{"compound": "In-Ga-Zn oxide (amorphous, 1:3:2 metal atomic ratio)", "system": "O atom (bonded to 2 Ga and 2 Zn; 3.51 Å from the defect) at interstitial H (charge -1; as a hydroxyl; nearest metals Ga at 2.4 Å, Zn at 2.5 Å, In at 2.6 Å, Zn at 2.8 Å and Zn at 2.8 Å)", "method": "r2SCAN", "remark": "not checked against measurements; a learned potential made the glass; metals trap two of the electrons, and in HSE06 such forms are almost never as stable as charge +1; without the cell's charged background, about 0.2 eV higher per unit of positive charge; with the core hole its sign may differ", "O 1s binding energy shift without final-state effects, relative to the O average in the defect-free film [eV]": 0.27, "O 1s binding energy shift in the initial-state approximation, relative to the same atom without the defect [eV]": -0.14}
{"compound": "amorphous In-Ga mixed oxide with a molar In-to-Ga ratio of 2:1", "system": "O atom (bonded to 2 In and 1 Ga; 1.50 Å from the defect) at interstitial H (charge -1; as a hydroxyl; nearest metals Ga at 2.4 Å, In at 2.5 Å, In at 2.7 Å, In at 2.7 Å and In at 2.8 Å)", "method": "r2SCAN", "remark": "not checked against measurements; a learned potential made the glass; metals trap two of the electrons, and in HSE06 such forms are almost never as stable as charge +1; without the cell's charged background, about 0.2 eV higher per unit of positive charge; with the core hole its sign may differ", "O 1s binding energy shift without final-state effects, relative to the O average in the defect-free film [eV]": 0.05, "O 1s binding energy shift in the initial-state approximation, relative to the same atom without the defect [eV]": 0.17}
{"compound": "In-Ga-Zn oxide (amorphous, 3:2:1 metal atomic ratio)", "system": "O atom (bonded to 3 In; 3.25 Å from the defect) at interstitial H (charge +1; as a hydroxyl; nearest metals Ga at 2.5 Å, In at 2.6 Å, In at 2.8 Å, In at 3.1 Å and In at 3.3 Å)", "method": "r2SCAN", "remark": "not checked against measurements; a learned potential made the glass; without the cell's charged background, about 0.2 eV higher per unit of positive charge; with the core hole its sign may differ", "O 1s binding energy shift without final-state effects, relative to the O average in the defect-free film [eV]": 0.00, "O 1s binding energy shift in the initial-state approximation, relative to the same atom without the defect [eV]": 0.14}
{"compound": "amorphous InGaZnO4", "system": "O atom (bonded to 1 In, 1 Ga and 2 Zn; 3.50 Å from the defect) at an O vacancy with one H 4.0 Å away (charge -1; as H on metal; the missing O was bonded to 1 In, 1 Ga and 1 Zn; the metals nearest to the vacant site are Ga at 1.4 Å, In at 1.7 Å, Zn at 2.2 Å, Zn at 3.3 Å and In at 3.5 Å)", "method": "r2SCAN", "remark": "not checked against measurements; a learned potential made the glass; metals trap two of the electrons, and in HSE06 such forms are almost never as stable as charge +1; without the cell's charged background, about 0.2 eV higher per unit of positive charge; with the core hole its sign may differ", "O 1s binding energy shift without final-state effects, relative to the O average in the defect-free film [eV]": -0.16, "O 1s binding energy shift in the initial-state approximation, relative to the same atom without the defect [eV]": -0.08}
{"compound": "amorphous In-Zn oxide (In:Zn = 1:2)", "system": "O atom (bonded to 1 In and 3 Zn; 3.07 Å from the defect) at an O vacancy holding two H (charge +2; as one H on metal and a hydroxyl; the missing O was bonded to 2 In and 2 Zn; nearest metals In at 2.1 Å, Zn at 2.1 Å, Zn at 2.4 Å, In at 2.8 Å and Zn at 3.0 Å)", "method": "r2SCAN", "remark": "not checked against measurements; a learned potential made the glass; without the cell's charged background, about 0.2 eV higher per unit of positive charge; with the core hole its sign may differ", "O 1s binding energy shift without final-state effects, relative to the O average in the defect-free film [eV]": -0.17, "O 1s binding energy shift in the initial-state approximation, relative to the same atom without the defect [eV]": 0.18}
{"compound": "amorphous In-Ga oxide (In:Ga = 1:1)", "system": "O atom (bonded to 1 In and 2 Ga; 2.92 Å from the defect) at interstitial H (charge +1; as a hydroxyl; nearest metals In at 2.5 Å, In at 2.6 Å, In at 2.7 Å, Ga at 2.8 Å and Ga at 2.8 Å)", "method": "r2SCAN", "remark": "not checked against measurements; a learned potential made the glass; includes a lasting rearrangement of the glass; without the cell's charged background, about 0.2 eV higher per unit of positive charge; with the core hole its sign may differ", "O 1s binding energy shift without final-state effects, relative to the O average in the defect-free film [eV]": 0.05, "O 1s binding energy shift in the initial-state approximation, relative to the same atom without the defect [eV]": 0.03}
{"compound": "amorphous In-Ga-Zn oxide (In:Ga:Zn = 2:3:1)", "system": "O atom (bonded to 2 In and 1 Ga; 3.88 Å from the defect) at interstitial H (charge +1; as a hydroxyl; nearest metals Ga at 2.4 Å, In at 2.5 Å, Ga at 2.5 Å, Ga at 2.8 Å and Ga at 3.0 Å)", "method": "r2SCAN", "remark": "not checked against measurements; a learned potential made the glass; includes a lasting rearrangement of the glass; without the cell's charged background, about 0.2 eV higher per unit of positive charge; with the core hole its sign may differ", "O 1s binding energy shift without final-state effects, relative to the O average in the defect-free film [eV]": 0.12, "O 1s binding energy shift in the initial-state approximation, relative to the same atom without the defect [eV]": 0.31}
{"compound": "In-Ga-Zn oxide (amorphous, 2:1:2 metal atomic ratio)", "system": "O atom (of a hydroxyl; neighbours Zn at 2.07 Å (which has 3 O), In at 2.24 Å (6 O), Zn at 2.25 Å (5 O); H at 0.966 Å; 0.97 Å from the defect) at interstitial H (charge -1; as a hydroxyl; nearest metals Zn at 2.6 Å, Zn at 2.7 Å, In at 2.7 Å, Ga at 3.0 Å and Zn at 3.2 Å)", "method": "r2SCAN", "remark": "not checked against measurements; a learned potential made the glass; it may ionize in a larger cell; metals trap two of the electrons, and in HSE06 such forms are almost never as stable as charge +1; includes a lasting rearrangement of the glass; without the cell's charged background, about 0.2 eV higher per unit of positive charge; with the core hole its sign may differ", "O 1s binding energy shift without final-state effects, relative to the O average in the defect-free film [eV]": 0.60, "O 1s binding energy shift in the initial-state approximation, relative to the same atom without the defect [eV]": 1.03}
{"compound": "amorphous In-Zn mixed oxide with a molar In-to-Zn ratio of 1:5", "system": "O atom (bonded to 2 In and 2 Zn; 2.47 Å from the defect) at an O vacancy holding two H (charge 0; as two H on metals; the missing O was bonded to 2 In and 2 Zn; nearest metals Zn at 1.9 Å, In at 2.2 Å, In at 2.5 Å, Zn at 2.7 Å and Zn at 3.6 Å)", "method": "r2SCAN", "remark": "not checked against measurements; a learned potential made the glass; with the core hole its sign may differ", "O 1s binding energy shift without final-state effects, relative to the O average in the defect-free film [eV]": -0.12, "O 1s binding energy shift in the initial-state approximation, relative to the same atom without the defect [eV]": 0.06}
{"compound": "amorphous In-Ga mixed oxide with a molar In-to-Ga ratio of 1:5", "system": "O atom (bonded to 1 In and 2 Ga; 3.23 Å from the defect) at an O vacancy holding two H (charge 0; as two H on metals; the missing O was bonded to 3 Ga; nearest metals Ga at 1.9 Å, Ga at 1.9 Å, Ga at 2.1 Å, Ga at 3.1 Å and Ga at 3.6 Å)", "method": "r2SCAN", "remark": "not checked against measurements; a learned potential made the glass; with the core hole its sign may differ", "O 1s binding energy shift without final-state effects, relative to the O average in the defect-free film [eV]": -0.14, "O 1s binding energy shift in the initial-state approximation, relative to the same atom without the defect [eV]": -0.02}
{"compound": "amorphous Ga-Zn oxide (Ga:Zn = 2:1)", "system": "O atom (bonded to 3 Ga; 3.03 Å from the defect) at an O vacancy holding two H (charge +2; as one H on metal and a hydroxyl; the missing O was bonded to 2 Ga and 1 Zn; nearest metals Ga at 1.8 Å, Ga at 1.9 Å, Zn at 3.2 Å, Ga at 3.4 Å and Ga at 3.5 Å)", "method": "r2SCAN", "remark": "not checked against measurements; a learned potential made the glass; without the cell's charged background, about 0.2 eV higher per unit of positive charge; with the core hole its sign may differ", "O 1s binding energy shift without final-state effects, relative to the O average in the defect-free film [eV]": 0.17, "O 1s binding energy shift in the initial-state approximation, relative to the same atom without the defect [eV]": 0.20}
{"compound": "amorphous Ga-Zn oxide (Ga:Zn = 1:5)", "system": "O atom (bonded to 4 Zn; 3.57 Å from the defect) at interstitial H (charge +1; as a hydroxyl; nearest metals Zn at 2.4 Å, Zn at 2.5 Å, Zn at 2.6 Å, Zn at 2.8 Å and Zn at 2.8 Å)", "method": "r2SCAN", "remark": "not checked against measurements; a learned potential made the glass; without the cell's charged background, about 0.2 eV higher per unit of positive charge; with the core hole its sign may differ", "O 1s binding energy shift without final-state effects, relative to the O average in the defect-free film [eV]": 0.10, "O 1s binding energy shift in the initial-state approximation, relative to the same atom without the defect [eV]": 0.25}
{"compound": "In-Ga-Zn oxide (amorphous, 1:4:1 metal atomic ratio)", "system": "O atom (neighbours Ga at 1.83 Å (which has 4 O), Ga at 1.99 Å (5 O), Zn at 2.09 Å (4 O); 3.23 Å from the defect) at an O vacancy (charge 0; the missing O was bonded to 2 Ga and 1 Zn; nearest metals Zn at 1.3 Å, Ga at 1.5 Å, Ga at 2.9 Å, Ga at 3.2 Å and Ga at 3.3 Å)", "method": "r2SCAN", "remark": "not checked against measurements; a learned potential made the glass; with the core hole its sign may differ", "O 1s binding energy shift without final-state effects, relative to the O average in the defect-free film [eV]": -0.22, "O 1s binding energy shift in the initial-state approximation, relative to the same atom without the defect [eV]": -0.59}
{"compound": "amorphous In-Zn mixed oxide with a molar In-to-Zn ratio of 1:1", "system": "O atom (bonded to 1 In and 3 Zn; 2.98 Å from the defect) at an O vacancy (charge +2; the missing O was bonded to 4 In; nearest metals In at 2.2 Å, In at 2.3 Å, In at 2.4 Å, In at 2.8 Å and Zn at 3.2 Å)", "method": "r2SCAN", "remark": "not checked against measurements; a learned potential made the glass; without the cell's charged background, about 0.2 eV higher per unit of positive charge; with the core hole its sign may differ", "O 1s binding energy shift without final-state effects, relative to the O average in the defect-free film [eV]": 0.06, "O 1s binding energy shift in the initial-state approximation, relative to the same atom without the defect [eV]": 0.31}
{"compound": "In-Ga-Zn oxide (amorphous, 10:1:1 metal atomic ratio)", "system": "O atom (bonded to 4 In; 3.15 Å from the defect) at an O vacancy (charge 0; the missing O was bonded to 4 In; nearest metals In at 1.4 Å, In at 2.1 Å, In at 2.2 Å, In at 2.5 Å and In at 3.8 Å)", "method": "r2SCAN", "remark": "not checked against measurements; a learned potential made the glass; it may ionize in a larger cell; with the core hole its sign may differ", "O 1s binding energy shift without final-state effects, relative to the O average in the defect-free film [eV]": -0.10, "O 1s binding energy shift in the initial-state approximation, relative to the same atom without the defect [eV]": -0.15}
{"compound": "amorphous In-Ga-Zn oxide (In:Ga:Zn = 1:1:4)", "system": "O atom (bonded to 2 In and 2 Zn; 3.40 Å from the defect) at an O vacancy holding two H (charge +2; as one H on metal and a hydroxyl; the missing O was bonded to 1 In, 1 Ga and 2 Zn; nearest metals Ga at 1.9 Å, Zn at 2.0 Å, In at 2.6 Å, Ga at 3.3 Å and Zn at 3.5 Å)", "method": "r2SCAN", "remark": "not checked against measurements; a learned potential made the glass; the structure isn't a minimum in HSE06; without the cell's charged background, about 0.2 eV higher per unit of positive charge; with the core hole its sign may differ", "O 1s binding energy shift without final-state effects, relative to the O average in the defect-free film [eV]": 0.18, "O 1s binding energy shift in the initial-state approximation, relative to the same atom without the defect [eV]": 0.16}
{"compound": "In-Ga-Zn oxide (amorphous, 3:1:1 metal atomic ratio)", "system": "O atom (bonded to 3 In; 3.64 Å from the defect) at an O vacancy (charge +2; the missing O was bonded to 2 In and 2 Zn; nearest metals Zn at 2.2 Å, In at 2.5 Å, Zn at 2.6 Å, In at 2.7 Å and Zn at 3.6 Å)", "method": "r2SCAN", "remark": "not checked against measurements; a learned potential made the glass; without the cell's charged background, about 0.2 eV higher per unit of positive charge; with the core hole its sign may differ", "O 1s binding energy shift without final-state effects, relative to the O average in the defect-free film [eV]": 0.09, "O 1s binding energy shift in the initial-state approximation, relative to the same atom without the defect [eV]": 0.04}
{"compound": "amorphous Ga-Zn mixed oxide with a molar Ga-to-Zn ratio of 5:1", "system": "O atom (bonded to 3 Ga; 3.81 Å from the defect) at an O vacancy (charge +2; the missing O was bonded to 3 Ga; nearest metals Ga at 1.9 Å, Ga at 2.8 Å, Ga at 2.9 Å, Ga at 3.1 Å and Ga at 3.6 Å)", "method": "r2SCAN", "remark": "not checked against measurements; a learned potential made the glass; includes a lasting rearrangement of the glass; without the cell's charged background, about 0.2 eV higher per unit of positive charge; with the core hole its sign may differ", "O 1s binding energy shift without final-state effects, relative to the O average in the defect-free film [eV]": -0.61, "O 1s binding energy shift in the initial-state approximation, relative to the same atom without the defect [eV]": -0.53}
{"compound": "amorphous In-Zn oxide (In:Zn = 2:1)", "system": "O atom (neighbours In at 2.13 Å (which has 6 O), In at 2.17 Å (6 O), In at 2.17 Å (5 O); 2.62 Å from the defect) at an O vacancy holding two H (charge 0; as two H on metals; the missing O was bonded to 2 In and 2 Zn; nearest metals Zn at 2.1 Å, In at 2.3 Å, In at 2.5 Å, In at 3.0 Å and Zn at 3.3 Å)", "method": "r2SCAN", "remark": "not checked against measurements; a learned potential made the glass; includes a lasting rearrangement of the glass; with the core hole its sign may differ", "O 1s binding energy shift without final-state effects, relative to the O average in the defect-free film [eV]": -0.72, "O 1s binding energy shift in the initial-state approximation, relative to the same atom without the defect [eV]": -0.69}
{"compound": "In-Ga-Zn oxide (amorphous, 5:1:6 metal atomic ratio)", "system": "O atom (neighbours Zn at 1.96 Å (which has 4 O), Zn at 2.00 Å (4 O), In at 2.14 Å (5 O), In at 2.35 Å (6 O)), pristine, quenched model 5", "method": "r2SCAN", "remark": "not checked against measurements; a learned potential made the glass", "O 1s binding energy shift without final-state effects, relative to the O average in the defect-free film [eV]": 0.04}
{"compound": "amorphous In-Ga mixed oxide with a molar In-to-Ga ratio of 1:2", "system": "O atom (bonded to 1 In and 2 Ga; 2.82 Å from the defect) at an O vacancy holding two H (charge +2; as one H on metal and a hydroxyl; the missing O was bonded to 2 Ga; nearest metals Ga at 1.8 Å, Ga at 2.0 Å, Ga at 2.7 Å, In at 3.3 Å and In at 3.5 Å)", "method": "r2SCAN", "remark": "not checked against measurements; a learned potential made the glass; without the cell's charged background, about 0.2 eV higher per unit of positive charge; with the core hole its sign may differ", "O 1s binding energy shift without final-state effects, relative to the O average in the defect-free film [eV]": 0.59, "O 1s binding energy shift in the initial-state approximation, relative to the same atom without the defect [eV]": 0.12}
{"compound": "amorphous In-Zn mixed oxide with a molar In-to-Zn ratio of 5:1", "system": "O atom (bonded to 2 In and 2 Zn; 3.38 Å from the defect) at interstitial H (charge -1; as a hydroxyl; nearest metals Zn at 2.5 Å, Zn at 2.7 Å, In at 2.8 Å, In at 2.8 Å and In at 2.9 Å)", "method": "r2SCAN", "remark": "not checked against measurements; a learned potential made the glass; it may ionize in a larger cell; metals trap two of the electrons, and in HSE06 such forms are almost never as stable as charge +1; without the cell's charged background, about 0.2 eV higher per unit of positive charge; with the core hole its sign may differ", "O 1s binding energy shift without final-state effects, relative to the O average in the defect-free film [eV]": 0.79, "O 1s binding energy shift in the initial-state approximation, relative to the same atom without the defect [eV]": 0.20}
{"compound": "In2O3 in the amorphous phase", "system": "O atom (bonded to 4 In; 3.60 Å from the defect) at two interstitial H from a split H2 (charge 0; as one H on metal and a hydroxyl; the metals nearest to either H are In at 1.7 Å, In at 2.7 Å, In at 2.8 Å, In at 2.9 Å and In at 3.2 Å)", "method": "r2SCAN", "remark": "not checked against measurements; a learned potential made the glass; includes a lasting rearrangement of the glass; with the core hole its sign may differ", "O 1s binding energy shift without final-state effects, relative to the O average in the defect-free film [eV]": 0.13, "O 1s binding energy shift in the initial-state approximation, relative to the same atom without the defect [eV]": -0.01}
{"compound": "amorphous Ga-Zn mixed oxide with a molar Ga-to-Zn ratio of 1:1", "system": "O atom (bonded to 1 Ga and 3 Zn; 3.65 Å from the defect) at an O vacancy with one H 2.2 Å away (charge -1; as H on metal; the missing O was bonded to 1 Ga and 3 Zn; the metals nearest to the vacant site are Zn at 1.5 Å, Zn at 1.9 Å, Zn at 2.1 Å, Ga at 2.3 Å and Ga at 3.4 Å)", "method": "r2SCAN", "remark": "not checked against measurements; a learned potential made the glass; the structure isn't a minimum in HSE06; metals trap two of the electrons; without the cell's charged background, about 0.2 eV higher per unit of positive charge; with the core hole its sign may differ", "O 1s binding energy shift without final-state effects, relative to the O average in the defect-free film [eV]": 0.29, "O 1s binding energy shift in the initial-state approximation, relative to the same atom without the defect [eV]": -0.06}
{"compound": "In-Ga-Zn oxide (amorphous, 4:1:1 metal atomic ratio)", "system": "O atom (bonded to 5 In; 3.30 Å from the defect) at interstitial H (charge +1; as a hydroxyl; nearest metals Ga at 2.6 Å, In at 2.6 Å, In at 2.8 Å, In at 3.0 Å and In at 3.3 Å)", "method": "r2SCAN", "remark": "not checked against measurements; a learned potential made the glass; the structure isn't a minimum in HSE06; includes a lasting rearrangement of the glass; without the cell's charged background, about 0.2 eV higher per unit of positive charge; with the core hole its sign may differ", "O 1s binding energy shift without final-state effects, relative to the O average in the defect-free film [eV]": 0.33, "O 1s binding energy shift in the initial-state approximation, relative to the same atom without the defect [eV]": 0.19}
{"compound": "amorphous In-Zn mixed oxide with a molar In-to-Zn ratio of 1:3", "system": "O atom (bonded to 2 In and 2 Zn; 2.77 Å from the defect) at interstitial H (charge -1; as a hydroxyl; nearest metals Zn at 2.3 Å, Zn at 2.5 Å, Zn at 2.7 Å, In at 2.7 Å and In at 2.7 Å)", "method": "r2SCAN", "remark": "not checked against measurements; a learned potential made the glass; it may ionize in a larger cell; metals trap two of the electrons, and in HSE06 such forms are almost never as stable as charge +1; without the cell's charged background, about 0.2 eV higher per unit of positive charge; with the core hole its sign may differ", "O 1s binding energy shift without final-state effects, relative to the O average in the defect-free film [eV]": 0.15, "O 1s binding energy shift in the initial-state approximation, relative to the same atom without the defect [eV]": -0.27}
{"compound": "amorphous Ga-Zn mixed oxide with a molar Ga-to-Zn ratio of 1:2", "system": "O atom (bonded to 1 Ga and 3 Zn; 3.24 Å from the defect) at an O vacancy holding one H (charge +1; as H on metal; the missing O was bonded to 1 Ga and 3 Zn; nearest metals Ga at 1.8 Å, Zn at 2.3 Å, Zn at 2.4 Å, Zn at 2.5 Å and Zn at 3.6 Å)", "method": "r2SCAN", "remark": "not checked against measurements; a learned potential made the glass; without the cell's charged background, about 0.2 eV higher per unit of positive charge; with the core hole its sign may differ", "O 1s binding energy shift without final-state effects, relative to the O average in the defect-free film [eV]": 0.53, "O 1s binding energy shift in the initial-state approximation, relative to the same atom without the defect [eV]": 0.30}
{"compound": "In-Ga-Zn oxide (amorphous, 1:1:2 metal atomic ratio)", "system": "O atom (bonded to 2 In and 2 Zn; 3.72 Å from the defect) at an O vacancy (charge 0; the missing O was bonded to 1 Ga and 2 Zn; nearest metals Zn at 1.6 Å, Ga at 1.6 Å, Zn at 2.1 Å, Zn at 3.3 Å and Ga at 3.3 Å)", "method": "r2SCAN", "remark": "not checked against measurements; a learned potential made the glass; includes a lasting rearrangement of the glass; with the core hole its sign may differ", "O 1s binding energy shift without final-state effects, relative to the O average in the defect-free film [eV]": -0.33, "O 1s binding energy shift in the initial-state approximation, relative to the same atom without the defect [eV]": -0.17}
{"compound": "Ga2O3 in the amorphous phase", "system": "O atom (bonded to 3 Ga; 3.90 Å from the defect) at an O vacancy (charge +2; the missing O was bonded to 4 Ga; nearest metals Ga at 2.1 Å, Ga at 2.1 Å, Ga at 2.3 Å, Ga at 2.4 Å and Ga at 3.1 Å)", "method": "r2SCAN", "remark": "not checked against measurements; a learned potential made the glass; without the cell's charged background, about 0.2 eV higher per unit of positive charge; with the core hole its sign may differ", "O 1s binding energy shift without final-state effects, relative to the O average in the defect-free film [eV]": 0.16, "O 1s binding energy shift in the initial-state approximation, relative to the same atom without the defect [eV]": 0.24}
{"compound": "In-Ga-Zn oxide (amorphous, 5:1:3 metal atomic ratio)", "system": "O atom (bonded to 4 In; 3.47 Å from the defect) at an O vacancy (charge +2; the missing O was bonded to 2 In and 2 Zn; nearest metals Zn at 1.8 Å, Zn at 2.0 Å, In at 2.4 Å, In at 2.4 Å and Ga at 3.1 Å)", "method": "r2SCAN", "remark": "not checked against measurements; a learned potential made the glass; includes a lasting rearrangement of the glass; without the cell's charged background, about 0.2 eV higher per unit of positive charge; with the core hole its sign may differ", "O 1s binding energy shift without final-state effects, relative to the O average in the defect-free film [eV]": 0.05, "O 1s binding energy shift in the initial-state approximation, relative to the same atom without the defect [eV]": 0.03}